| Crystal | Symmetry | Case | Theory | Density of states within about 0.4 eV of the Fermi level [states/eV per atom] |
|---|---|---|---|---|
| MoNb₃ | Fm3̄m, cubic | molybdenum-site vanadium, 1 of 8 replaced | HLE17 | 1.206 |